crystal & case & theory & remark & result \\
\hline
an isolated pair of neutral Co and Os atoms & lowest electronic state found, head-on collision, by centre-of-mass energy & scalar-relativistic MP2 & not checked against measurements; lacks spin-orbit coupling, which matters here & internuclear separation at closest approach for E = 100 eV 1.057 angstrom \\
free pair of neutral boron and strontium atoms & lowest electronic state found, head-on collision, by centre-of-mass energy & scalar-relativistic CCSD(T) & not checked against measurements & internuclear separation at closest approach for E = 1000 eV 0.3721 angstrom; internuclear separation at closest approach for E = 3000 eV 0.2243 angstrom \\
free pair of neutral magnesium and rhodium atoms & lowest electronic state found, head-on collision, by centre-of-mass energy & scalar-relativistic MP2 & not checked against measurements & internuclear separation at closest approach for E = 1 eV 1.777 angstrom; internuclear separation at closest approach for E = 3 eV 1.670 angstrom; internuclear separation at closest approach for E = 10 eV 1.469 angstrom; internuclear separation at closest approach for E = 30 eV 1.234 angstrom; internuclear separation at closest approach for E = 100 eV 0.976 angstrom; internuclear separation at closest approach for E = 300 eV 0.735 angstrom \\
free pair of neutral indium and antimony atoms & lowest electronic state found, head-on collision, by centre-of-mass energy & scalar-relativistic PBE0 & not checked against measurements & internuclear separation at closest approach for E = 1 eV 2.127 angstrom; internuclear separation at closest approach for E = 3 eV 1.988 angstrom; internuclear separation at closest approach for E = 10 eV 1.762 angstrom; internuclear separation at closest approach for E = 30 eV 1.514 angstrom; internuclear separation at closest approach for E = 100 eV 1.234 angstrom; internuclear separation at closest approach for E = 300 eV 0.991 angstrom \\
an isolated pair of neutral Tc and In atoms & lowest electronic state found, head-on collision, by centre-of-mass energy & scalar-relativistic ωB97M-V & not checked against measurements & internuclear separation at closest approach for E = 1000 eV 0.701 angstrom; internuclear separation at closest approach for E = 3000 eV 0.502 angstrom \\
free pair of neutral barium and tantalum atoms & lowest electronic state found, head-on collision, by centre-of-mass energy & scalar-relativistic r2SCAN & not checked against measurements; lacks spin-orbit coupling, which matters here & internuclear separation at closest approach for E = 1 eV 2.115 angstrom; internuclear separation at closest approach for E = 3 eV 2.002 angstrom; internuclear separation at closest approach for E = 10 eV 1.796 angstrom; internuclear separation at closest approach for E = 30 eV 1.557 angstrom; internuclear separation at closest approach for E = 100 eV 1.269 angstrom \\
free pair of neutral chromium and tin atoms & lowest electronic state found, head-on collision, by centre-of-mass energy & scalar-relativistic r2SCAN & not checked against measurements & internuclear separation at closest approach for E = 1000 eV 0.610 angstrom; internuclear separation at closest approach for E = 3000 eV 0.430 angstrom \\
free pair of neutral sulfur and argon atoms & lowest electronic state found, head-on collision, by centre-of-mass energy & scalar-relativistic r2SCAN & not checked against measurements & internuclear separation at closest approach for E = 1 eV 2.313 angstrom; internuclear separation at closest approach for E = 3 eV 1.761 angstrom; internuclear separation at closest approach for E = 10 eV 1.463 angstrom; internuclear separation at closest approach for E = 30 eV 1.220 angstrom; internuclear separation at closest approach for E = 100 eV 0.956 angstrom; internuclear separation at closest approach for E = 300 eV 0.684 angstrom \\
free pair of neutral yttrium and tantalum atoms & lowest electronic state found, head-on collision, by centre-of-mass energy & scalar-relativistic CCSD(T) & not checked against measurements & internuclear separation at closest approach for E = 300 eV 0.937 angstrom; internuclear separation at closest approach for E = 1000 eV 0.695 angstrom; internuclear separation at closest approach for E = 3000 eV 0.514 angstrom \\
an isolated pair of neutral Cr and Lu atoms & lowest electronic state found, head-on collision, by centre-of-mass energy & scalar-relativistic PBE0 & not checked against measurements & internuclear separation at closest approach for E = 1000 eV 0.620 angstrom; internuclear separation at closest approach for E = 3000 eV 0.4475 angstrom \\
free pair of neutral scandium and zirconium atoms & lowest electronic state found, head-on collision, by centre-of-mass energy & scalar-relativistic ωB97M-V & not checked against measurements & internuclear separation at closest approach for E = 1000 eV 0.569 angstrom; internuclear separation at closest approach for E = 3000 eV 0.3901 angstrom \\
free pair of neutral xenon and barium atoms & lowest electronic state found, head-on collision, by centre-of-mass energy & scalar-relativistic Hartree-Fock & not checked against measurements & internuclear separation at closest approach for E = 1000 eV 0.760 angstrom; internuclear separation at closest approach for E = 3000 eV 0.541 angstrom \\
free pair of neutral aluminum and tantalum atoms & lowest electronic state found, head-on collision, by centre-of-mass energy & scalar-relativistic CCSD(T) & not checked against measurements & internuclear separation at closest approach for E = 300 eV 0.778 angstrom; internuclear separation at closest approach for E = 3000 eV 0.3817 angstrom \\
an isolated pair of neutral Ti and Te atoms & lowest electronic state found, head-on collision, by centre-of-mass energy & scalar-relativistic Hartree-Fock & not checked against measurements & internuclear separation at closest approach for E = 1000 eV 0.612 angstrom; internuclear separation at closest approach for E = 3000 eV 0.4259 angstrom \\
an isolated pair of neutral P and Tl atoms & lowest electronic state found, head-on collision, by centre-of-mass energy & scalar-relativistic r2SCAN & not checked against measurements & internuclear separation at closest approach for E = 300 eV 0.840 angstrom; internuclear separation at closest approach for E = 1000 eV 0.599 angstrom; internuclear separation at closest approach for E = 3000 eV 0.4177 angstrom \\
an isolated pair of neutral He and Pt atoms & lowest electronic state found, head-on collision, by centre-of-mass energy & scalar-relativistic MP2 & not checked against measurements; lacks spin-orbit coupling, which matters here & internuclear separation at closest approach for E = 1 eV 1.401 angstrom; internuclear separation at closest approach for E = 3 eV 1.256 angstrom; internuclear separation at closest approach for E = 10 eV 1.069 angstrom; internuclear separation at closest approach for E = 30 eV 0.877 angstrom; internuclear separation at closest approach for E = 100 eV 0.658 angstrom \\